Computed values

At the scalar-relativistic r²SCAN level, a pair of neutral Be and Y atoms in vacuum (lowest electronic state found, positive if the Y end is positive) shows a dipole moment with the atoms 1.4 Å apart of 4.55 D, a dipole moment with the atoms 1.5 Å apart of 4.09 D, a dipole moment with the atoms 1.6 Å apart of 3.80 D, a dipole moment with the atoms 1.8 Å apart of 4.15 D, a dipole moment with the atoms 2 Å apart of 1.71 D and a dipole moment with the atoms 2.2 Å apart of 2.12 D.
According to r²SCAN + T-matrix and Boltzmann transport, substitutional Pt on the In site (Pt_In) in zinc-blende indium monophosphide (charge -1, no free-carrier scattering, 1e20 defects/cm³) (remark: this method missed its lab check on dopants that give free carriers; the defect's scattering is probably a little low; rough, as its electronic state depends on the k-points) has a 300 K lattice thermal conductivity with phonon MFPs boundary-limited to 20 nm of 3.41 W/(m·K), a 300 K lattice thermal conductivity with phonon MFPs boundary-limited to 100 nm of 6.65 W/(m·K) and a 300 K lattice thermal conductivity with phonon MFPs boundary-limited to 1000 nm of 11.4 W/(m·K).
At the harmonic transition-state theory on RPBE//rev-vdW-DF2 level, Al(CH3)Cl* → AlCl* + CH3* on Al/Sc-terminated Al3Sc(111) shows a log10 of the forward rate constant in s⁻¹ at 200 °C of -0.3, a log10 of the forward rate constant in s⁻¹ at 300 °C of 1.8, a log10 of the forward rate constant in s⁻¹ at 400 °C of 3.3 and a log₁₀(k_−1/s⁻¹), reverse step, per site with θ = 1 for each reacting adsorbate, T = 300 °C of 5.4.
At the harmonic transition-state theory on rev-vdW-DF2 level, CH2NH* dissociation to CH2* + NH* on Si-terminated TiSi2 (C54) (111) (remark: this method missed its lab check on barriers) shows a log10 of the forward rate constant in s⁻¹ at 200 °C of 1.4, a log10 of the forward rate constant in s⁻¹ at 300 °C of 3.5, a log10 of the forward rate constant in s⁻¹ at 400 °C of 5.0, a log₁₀(k_−1/s⁻¹), reverse step, per site with θ = 1 for each reacting adsorbate, T = 300 °C of 0.7 and a reactive sticking coefficient at 300 °C (log10) of -0.1.
At the PBEsol level, ruthenium cluster containing 4 atoms, supported on rhodium(111) (unreacted with the surface) (remark: the same calculation in r2SCAN+rVV10 missed its lab check; its magnetic state differs between methods) shows an energy of the heaped or upright form less the flat-lying form of 1.37 eV.
At the PBEsol level, substitutional Ti on the Zn site (Ti_Zn) in B4 zinc monoxide (charge +2) shows a minimum principal value of the onsite force-constant tensor Φ_ii of the titanium atom of 28.7 eV/Å², an on-site IFC of Ti (intermediate axis) of 30.8 eV/Å² and a maximum principal value of the onsite force-constant tensor Φ_ii of the titanium atom of 30.8 eV/Å².
According to PBE0-D3(BJ)//ωB97X-D3(BJ), the ionizing electron–GeH3(NH2) collision producing GeH3 + NH2⁺ + 2e in the gas phase (remark: not checked against measurements) has a thermochemical threshold E_th(0 K) of 14.53 eV.
According to RPBE//rev-vdW-DF2, CH3NCH2 adsorbed at the (011) face of PtSi with Si termination (axis convention b < a < c) (remark: the same calculation in rev-vdW-DF2 missed its lab check on binding energies) has a Gibbs adsorption energy within the harmonic approximation at 200 °C and 10 Pa of 0.02 eV, a Gibbs adsorption energy within the harmonic approximation at 300 °C and 10 Pa of 0.29 eV and a Gibbs adsorption energy within the harmonic approximation at 400 °C and 10 Pa of 0.55 eV.
At the r²SCAN+rVV10 level, an O atom (bonded to H and C; donating an H bond to O) of intact adsorbed hexafluoroacetylacetone (enol) on bare α-Al2O3(0001) (coverage 0.73 per nm²) (remark: at best metastable, as a reacted form is lower; a bond of the surface opens) shows a length of the O–H bond of 0.99 Å, a length of the O–C bond of 1.33 Å, a H···O distance of the donated hydrogen bond of 1.69 Å and a z − z(top heavy atom of the adsorbate-free surface) of 3.5 Å.
At the r²SCAN level, an O atom (bonded to 3 Ga; 3.13 Å from the defect) at an O vacancy (charge 0; the missing O was bonded to 4 Ga; nearest metals Ga at 1.5 Å, Ga at 1.8 Å, Ga at 2.3 Å, Ga at 2.3 Å and Ga at 3.4 Å) in amorphous-phase Ga2O3 (remark: not checked against measurements; a learned potential made the glass; with the core hole its sign may differ) shows an O 1s binding energy shift in the initial-state approximation, relative to the O mean in the pristine film of 0.15 eV and an initial-state ΔBE(O 1s) vs. the same atom without the defect of 0.10 eV.
According to ωB97M-V//ωB97X-D3(BJ), the F-loss channel forming CHF2⁻ in DEA to gaseous CHF3 (remark: not checked against measurements) has a thermochemical threshold E_th(0 K) of 4.69 eV.
At the detailed balance with unit sticking on rev-vdW-DF2 level, CH3CHCH2/Mo3Si(110) (Si-terminated) (remark: this method missed its lab check on binding energies) shows a log10 of the rate constant for desorption in s⁻¹ at 200 °C of 10.1, a log10 of the rate constant for desorption in s⁻¹ at 300 °C of 11.3 and a log10 of the rate constant for desorption in s⁻¹ at 400 °C of 12.2.
At the r²SCAN+rVV10 level, one Ar atom in amorphous SiCN:H dielectric whose H atomic fraction is 39% (represented by Si36N22C28H54) (at one cell's lowest site, centred 2.74 Å from the nearest atom of the undisturbed glass, closest contact Ar to H 2.75 Å, at rest) (remark: the glass is a bond-switching model) shows a net atomic charge on Ar (Bader) of -0.01 e, a maximum atomic displacement of the glass of 0.03 Å and a ΔE_strain of the amorphous host of 0.00 eV.
According to ωB97M-V//ωB97X-D3(BJ), the gas-phase dissociative ionization e⁻ + CuCl(PMe3) → Cu(PMe3)⁺ + Cl + 2 e⁻ (remark: not checked against measurements) has a thermochemical threshold E_th(0 K) of 10.22 eV.
According to r²SCAN-D4//PBE0-D3(BJ), the gas-phase reaction ScEt3 + H2O → ScEt2(OH) + C2H6 (remark: not checked against measurements) has a molar enthalpy of reaction, Δ_rH_m, at 298 K of -197.7 kJ mol⁻¹.
At the ωB97M-V//ωB97X-D3(BJ) level, the gas-phase dissociation ZrF(NH2)⁻ → ZrF⁻ + NH2 (remark: not checked against measurements) shows an energy change on dissociation at 0 K of 4.24 eV.
According to ωB97M-V//ωB97X-D3(BJ), gaseous MgF(NH2) (name: amidofluoromagnesium) has a change in cation energy upon geometry optimization from the neutral structure of -0.27 eV and an energy change of the anion on relaxation from the neutral geometry of -0.25 eV.
At the r²SCAN level, a Zn atom (bonded to 4 O at 1.95 to 2.04 Å) (the lower in coupling of 2 such) in amorphous oxide with a metal composition of In:Ga:Zn = 5:1:6 (defect-free, quenched sample 4) (remark: such values missed their lab check; a learned potential made the glass) shows a zinc-67 quadrupolar coupling C_Q of 10.3 MHz and a quadrupolar asymmetry parameter η_Q of 0.26.
At the ωB97M-V/SMD//B3LYP-D4 with no outer waters level, [VOF3(H2O)2](aq) + HF(aq) = [VOF3(HF)(H2O)](aq) + H2O (remark: not checked against measurements, and ωB97M-V/SMD's mean absolute error on binding constants is 8.1 log units) shows a log K_eq at 25 °C of -3.0 and a standard free energy of reaction (ΔG°_r, 25 °C) of 16.9 kJ mol⁻¹.
According to a collision-limit estimate on ωB97M(2)//PBE0-D3(BJ), the gas-phase reaction Nb(OEt)5 → Nb(OEt)4 + OEt (remark: not checked against measurements) has a log10 of the upper limit to the high-pressure-limit rate constant (s⁻¹) at 200 °C of -21.8, a log10 of the upper limit to the high-pressure-limit rate constant (s⁻¹) at 300 °C of -14.3 and a log10 of the upper limit to the high-pressure-limit rate constant (s⁻¹) at 400 °C of -9.1.
At the ωB97M-V/SMD//B3LYP-D4 level, the second TS in the aqueous Si-O bond-breaking reaction between HF and the Si(OSiH3)F2-OSiH3 cluster model of SiO2 (no further explicit waters, etchant at 1 mol/L, associative path; at this point: Si-O breaks) shows a WBI(Si–O_leaving) of 0.21, a central Si atomic charge (IAO) of 2.08 e and an intrinsic atomic orbital (IAO) charge of the departing oxygen of -0.84 e.
According to ωB97M-V//ωB97X-D3(BJ), the gas-phase dissociation GeH3Et⁺ → GeH3 + C2H5⁺ (remark: not checked against measurements) has an energy change on dissociation at 0 K of 1.76 eV.
At the r²SCAN level, a Ga atom (with a share of the trapped electrons; neighbours O at 1.88, 1.92 and 1.98 Å; nearest metal In at 2.69 Å; 1.51 Å from the defect) at an O vacancy (charge 0; the missing O was bonded to 1 In, 1 Ga and 1 Zn; nearest metals Ga at 1.5 Å, In at 1.9 Å, Zn at 2.5 Å, Ga at 3.4 Å and Zn at 3.5 Å) in amorphous oxide with a metal composition of In:Ga:Zn = 2:1:1 (remark: a learned potential made the glass) shows a Δn_s in the atomic sphere relative to the same atom without the defect of 0.10.
According to r²SCAN, Ir on Hf's site in monoclinic HfO2 (space group P21/c) (net spin 0 μB at charge -1 and 1 μB at charge -2) (remark: a lower electronic state was found; one charge is never the lowest (negative U); the carrier changes its orbital on the way; one vibration describes it poorly; from an extrapolated curve; such barriers missed their lab check, and real ones can be far lower) has a classical barrier to electron trapping by the defect in charge state -1, from configuration-coordinate curves of 0.49 eV and a Marcus activation energy for electron capture by the defect in charge state -1 of 0.30 eV.
At the harmonic transition-state theory on rev-vdW-DF2 level, the decomposition of surface-bound SiHCl3 to surface-bound SiCl3 and hydrogen adatom on W(110) (remark: this method missed its lab check on barriers; it probably has a faster way to split; the saddle is mainly another motion than the bond's breaking) shows a log10 of the forward rate constant in s⁻¹ at 200 °C of 10.8, a log10 of the forward rate constant in s⁻¹ at 300 °C of 11.0, a log10 of the forward rate constant in s⁻¹ at 400 °C of 11.2, a log₁₀(k_−1/s⁻¹), reverse step, per site with θ = 1 for each reacting adsorbate, T = 300 °C of -8.0 and a reactive sticking coefficient at 300 °C (log10) of -0.7.
At the LDA on r²SCAN+rVV10 geometries level, the Ta(111)/wz-Al0.67Sc0.33N(0001)/Ta(111) heterostructure under short-circuit conditions (8 cation planes thick, ordered alloy with zigzag chains of the rarer cation, bcc Ta strained to fit the film, single domain) (remark: the same calculation in HSE06 missed its lab check; the electrode is strained by up to 5.3%; an electrode reconstructed; an interface reacted) shows an n-type SBH (polarization away from the interface) of 0.79 eV, an electron injection barrier at the electrode to which the polarization points of 0.34 eV, a p-type Schottky barrier with polarisation pointing away from the interface of 1.81 eV and a p-type SBH (polarization into the interface) of 2.26 eV.
According to scalar-relativistic r²SCAN, a pair of neutral Ne and Cd atoms in vacuum (lowest electronic state found, spin-unrestricted) has a net number of unpaired electrons at 3 Å of 0.00.
At the r²SCAN level, the Σ35 (513)[11-2] symmetric tilt grain boundary in bcc Ta (remark: not checked against measurements; may depend on the cell's size) shows a work of separation from the relaxed surface energies of the pristine crystal of 4.08 J/m2.
At the transition-state theory on r²SCAN+rVV10 (no better than guessing on published processes) level, the initial uptake of HfCl4 after the inhibitor bis(dimethylamino)dimethylsilane (100 Pa; a full layer wherever it stays) on TiN(111) bearing a full monolayer of O on the next N sites, one third of them capped with H, vs. amorphous SiO2 at 4.1 OH/nm² (precursor at 10 Pa) (remark: this method missed its lab check on sticking probabilities; first steps on ideal surfaces, not a film's selectivity; one patch of a glass that a learned potential made; the slab has a lower form; this approach missed its lab check on selectivity; uptake on SiO2 is rough; uptake on oxidised TiN is rough) shows a log₁₀ of the uptake-rate ratio of oxidized TiN to SiO2 at 150 °C of 0.0, a log₁₀ of the uptake-rate ratio of oxidized TiN to SiO2 at 250 °C of 0.2 and a log₁₀ of the uptake-rate ratio of oxidized TiN to SiO2 at 350 °C of 0.7.
At the B2GP-PLYP-D3(BJ)//ωB97X-D3(BJ) level, the gas-phase bond fission of SiHFBr yielding SiHBr + F (remark: not checked against measurements) shows a ΔE_diss(0 K) of 5.11 eV.
According to r²SCAN+rVV10//rev-vdW-DF2, rock-salt vanadium(III) nitride (remark: has imaginary modes; only collinear orders in a small cell were searched) has a net magnetisation per formula unit of 0.48 Bohr magnetons and a maximum local moment m_max of 0.45 Bohr magnetons.
At the rev-vdW-DF2 level, the band of the twist of NH2 bonded to Mo and Si (mixed with the wag of NH2 bonded to Mo and Si; one mode per cell) at the reacting site after the step Mo(CO)6 → Mo(CO)5* + CO on β-Si3N4(0001) with 6.0 NH2 and 6.0 NH per nm² (1.5 nm² cell) (remark: such values missed their lab check in r2SCAN+rVV10; the product may have lower forms) shows a vibrational frequency in the harmonic approximation of 1071 1/cm.